Q: What does DFT (PBEsol) give for Hf4MoPd (P4/mmm)?
A: The ρλ along the c-axis is 16.25 10⁻¹⁶ Ω m².

Q: What does DD-RSH-CAM give for W2SeSTe2 (P1)?
A: The computed electronic band gap is 1.43 eV.

Q: What does hybrid DFT (HSE06) give for NbWC (P4/nmm)?
A: The density of electronic states g(E) within roughly 0.2 eV on either side of the Fermi level is 0.422 states/eV per atom.

Task: estimate the hybrid DFT (HSE06) result for ilmenite-type ZnMnO3.
Answer: computed electronic band gap 3.45 eV

Q: What does N12 give for BeCd3Se4 (I-42m) (remark: without LO-TO splitting)?
A: The highest-frequency Γ mode without LO–TO splitting is 482 cm^-1.

Task: estimate the hybrid DFT (HSE06) result for CdY2Ag (Fm-3m).
Answer: density of electronic states g(E) within roughly 0.2 eV on either side of the Fermi level 0.612 states/eV per atom and average electron speed at the Fermi level 5.597 10⁵ m/s

Q: What does hybrid DFT (HSE06) give for TiSnO4 (I41md)?
A: The ΔE_mix vs. P42/mnm TiO2 and P42/mnm SnO2 is 42.40 meV/atom.

Q: What does r²SCAN+D3(BJ)-ATM give for Sc2AsTe (P63/mmc)?
A: The density of electronic states g(E) within roughly 0.2 eV on either side of the Fermi level is 0.517 states/eV per atom.